Simulation summary

Task: estimate the r²SCAN-D4//ωB97X-D3(BJ) result for the gas-phase dissociative ionization e⁻ + YEt2(NH2) → YEt(NH2)⁺ (rearranged) + C2H5 + 2 e⁻ (remark: not checked against measurements).
Answer: thermochemical threshold energy at 0 K 7.71 eV

Q: What does CCSD(T)//ωB97X-D3(BJ) give for the gas-phase dissociative electron attachment e⁻ + SiMe3(OtBu) → SiMe3⁻ + OtBu (remark: not checked against measurements)?
A: The thermochemical threshold energy at 0 K is 4.24 eV.

Q: What does B2GP-PLYP-D3(BJ)//ωB97X-D3(BJ) give for the gas-phase dissociative ionization e⁻ + Pt(MeCp)Me2(NH2) → Pt(MeCp)Me2 + NH2⁺ + 2 e⁻ (remark: not checked against measurements)?
A: The thermochemical threshold energy at 0 K is 13.28 eV.

Q: What does B2GP-PLYP-D3(BJ)//ωB97X-D3(BJ) give for the gas-phase dissociative ionization e⁻ + Si(NMe2) → Si + NMe2⁺ (rearranged) + 2 e⁻ (remark: not checked against measurements)?
A: The thermochemical threshold energy at 0 K is 9.67 eV.

Task: estimate the r²SCAN-D4//ωB97X-D3(BJ) result for the gas-phase dissociative ionization e⁻ + Mo(CO)5(SMe2) → Mo(CO)5⁺ + Me2S + 2 e⁻ (remark: not checked against measurements).
Answer: thermochemical threshold energy at 0 K 9.87 eV

Task: estimate the CCSD(T)//ωB97X-D3(BJ) result for the gas-phase dissociative ionization e⁻ + CHF2CF2CHF2 → CHF2CF2CF2⁺ + H + 2 e⁻ (parent molecule: 1,1,2,2,3,3-hexafluoropropane).
Answer: thermochemical threshold energy at 0 K 13.28 eV

Q: What does B2GP-PLYP-D3(BJ)//ωB97X-D3(BJ) give for Mn(NH2)(CO)2⁻ formation from gaseous Mn(NH2)(CO)3 by electron-induced dipolar dissociation with loss of CO⁺ (remark: not checked against measurements; the double hybrid and the other functionals disagree; a ground state's spin is unsure)?
A: The thermochemical threshold energy at 0 K is 15.19 eV.

Task: estimate the r²SCAN-D4//ωB97X-D3(BJ) result for the gas-phase dissociative ionization e⁻ + CrO2(NMe2)2 → CrO(NMe2)2⁺ + O + 2 e⁻ (remark: not checked against measurements; the double hybrid and the other functionals disagree).
Answer: thermochemical threshold energy at 0 K 12.26 eV

Task: estimate the CCSD(T)//ωB97X-D3(BJ) result for the gas-phase electron–ReOF5 collision process yielding the ReOF4⁺ fragment ion, a neutral F atom and 2 free electrons (remark: not checked against measurements; some of this molecule's thresholds have a large triples correction).
Answer: thermochemical threshold energy at 0 K 13.30 eV